{"compound": "Y₂MgCu₂", "space_group": "P4/mbm", "method": "r2SCAN", "formation energy [eV per atom]": -0.23}